Calculated properties

1. lithium cyanide (LiCN) in Pnma, No. 62, (010) facet, 9.1 Å slab: HSE CBM depth below vacuum 1.32 eV
2. Ru₃Co₂Ni₂ in Cm, No. 8: GGA-PBEsol minimum atomic pair distance r_min 2.481 angstrom
3. Pt5Se9Te in P3m1, neutral Se vacancy (site 3 of 9), 45-atom cell, from the pure elements: MACE-MPA-0 (machine-learned potential) (remark: doubtful: it includes the strain energy of another functional's geometry) E_form 1.25 eV
4. Ni₄Al(001) slab in Imma, No. 74, 5.9 Å slab: r²SCAN workfunction 4.31 eV
5. Na₂GeHfSe₄ in P2/m, No. 10: M08-HX computed largest gap near EF 2.873 eV, computed HOMO-LUMO gap 2.873 eV
6. AuCu₂InSn₄ in P3̄m1, No. 164, Pt at the Cu position, site fraction 1/8: vdW-DF-cx electronic DOS in a window of about ±0.4 eV centered on the Fermi energy 0.424 states/eV per atom
7. Rb₂PdO₂(010) slab in Immm, No. 71, 12.3 Å slab: HSE ionization energy 3.09 eV
8. ZrV2 in P63/mmc: DFT-LDA electronic DOS in a window of about ±0.4 eV centered on the Fermi energy 1.627 states/eV per atom
9. NaIn₂I₃ in Immm, No. 71: TM electron effective mass m* 0.40 m0
10. ordered Mg₀.₂₅Cd₀.₅Hg₀.₂₅S in I4̄2m, No. 121, As at the S position, site fraction 1/16: HSE (remark: doubtful: the run may have ended in a false, metastable or unconverged electronic or spin state) computed largest gap near EF 0.980 eV, computed HOMO-LUMO gap 0.000 eV
11. InGaSe2 in C2/m, sheet, 1 layer: HSE06+D3 computed direct band gap 2.625 eV
12. ordered MgGe₀.₅Si₀.₅O₃ in P2₁/c, No. 14: r²SCAN a 4.857 angstrom, lattice constant b 5.034 angstrom, unit-cell edge length c 8.564 angstrom
13. BaVAsO₆(112̄0) slab in P312, No. 149, 7.5 Å slab: HISS computed energy gap 4.00 eV
14. La₄Y₂Sn₃N₂ in Imm2, No. 44: r²SCAN energy relative to the composition-weighted average of La₆Sn₃N₂ and Y₆Sn₃N₂ in their I4/mmm forms 37.20 meV atom⁻¹
15. CaCu3Sn4O12 in Im-3, neutral O vacancy, 40-atom cell: r2SCAN+D3(BJ)-ATM total spin moment per cell 6 μ_B, maximum local spin moment 0.674 μ_B
16. GaSe₂ in P1̄, No. 2, isolated sheet, 2-layer: HISS CBM depth below vacuum 3.72 eV